Simulation summary

zinc-blende SiGe in #216, F_i–B_Si center, an ordered alloy, charge -1, spin 1/2, about C3v symmetry, nucleus: Ge with 1 F at 2.20 Å and 3 Si at 2.36 Å, with the most spin by HSE06 (remark: this charge is never the stable one; probably depends on the cell's size) => net unpaired spin inside the atomic Voronoi polyhedron 0.301 electrons, s-projected spin magnetization within the atom's PAW sphere 0.018 electrons, atomic p spin population ρ_p (PAW sphere) 0.137 electrons, d-projected spin magnetization within the atom's PAW sphere 0.006 electrons
diamond cubic silicon in #227, Fe_i–Au_Si center, charge +1, spin 1, about Cs symmetry, nucleus: Si with 4 Si at 2.34 to 2.36 Å, 5.93 Å from the atom with the most spin by HSE06 (remark: may be spin-contaminated) => net unpaired spin inside the atomic Voronoi polyhedron -0.029 electrons, s-projected spin magnetization within the atom's PAW sphere -0.002 electrons, atomic p spin population ρ_p (PAW sphere) -0.012 electrons, d-projected spin magnetization within the atom's PAW sphere -0.001 electrons
hexagonal lanthana, O_i–Si_La center, charge 0, spin 1/2, about C1 symmetry, nucleus: La with 7 O at 2.35 to 2.74 Å, 2.64 Å from the atom with the most spin, mean of 2 alike by HSE06 (remark: this charge is never the stable one) => net unpaired spin inside the atomic Voronoi polyhedron -0.003 electrons, d-projected spin magnetization within the atom's PAW sphere -0.002 electrons
ZB gallium arsenide, Co_Ga, charge -1, spin 3/2, about Td symmetry, nucleus: Ga with 4 As at 2.45 to 2.46 Å, 6.92 Å from the atom with the most spin, mean of 12 alike by r2SCAN on HSE06 geometries => net unpaired spin inside the atomic Voronoi polyhedron 0.000 electrons
α-Al2O3 in R-3c, Re on Al's site, charge +2, spin 1, about C1 symmetry, nucleus: O with 1 Re at 1.90 Å and 3 Al at 1.90 to 2.11 Å, 1.9 Å from the atom with the most spin by r2SCAN on HSE06 geometries => net unpaired spin inside the atomic Voronoi polyhedron 0.094 electrons
3C-silicon carbide in #216, Cr_Si, 3C polytype, charge +1, spin 1/2, about D2d symmetry, nucleus: C with 1 Cr at 1.90 Å and 3 Si at 1.90 to 1.92 Å, 1.9 Å from the atom with the most spin, mean of 4 alike by r2SCAN on HSE06 geometries => net unpaired spin inside the atomic Voronoi polyhedron -0.042 electrons
bixbyite yttria, H_i–Zr_Y center, charge -1, spin 1/2, on the Y site with 6 O at a mean 2.28 Å, about C1 symmetry, nucleus: Y with 6 O at 2.25 to 2.36 Å, 3.78 Å from the atom with the most spin by r2SCAN on HSE06 geometries => net unpaired spin inside the atomic Voronoi polyhedron 0.064 electrons
HZO (HfZrO4) in #7, H_i–La_Hf center, polar orthorhombic phase, Hf and Zr in alternate (001) planes, charge +1, spin 1/2, about C1 symmetry, nucleus: La with 8 O at 2.30 to 2.94 Å and 1 H at 2.92 Å, part of the defect, 2.31 Å from the atom with the most spin by DD-PBE0 on HSE06 geometries (remark: a lower, rearranged state exists) => net unpaired spin inside the atomic Voronoi polyhedron 0.032 electrons